First-principles data

With optB88-vdW, we obtain for antimony incorporated on the tin sublattice (Sb_{Sn}) (8-fold site) in Ba1 Pt1 Sn3 in I4mm (site fraction 1/15) (remark: doubtful: it includes the strain energy of another functional's geometry) an energy of substitution of 0.11 eV.

Calculations on the (001) surface of In2BiTe in Cmcm (6.1 Å film) with HSEsol+SOC yield a calculated energy band gap of 0.00 eV.

Calculations on Sc3InCr2O12 in Amm2 with r²SCAN yield an electron effective mass m* of 1.47 m0.

Calculations on a neutral carbon-on-nitrogen antisite defect (C_{N}) (site 5 of 5) in C1 Mo3 N5 Nb3 in P3m1 (48-atom supercell) with r²SCAN yield a mean outward relaxation of the nearest neighbours around the defect of -0.010 Å and a greatest distance moved by any host atom of 0.017 Å.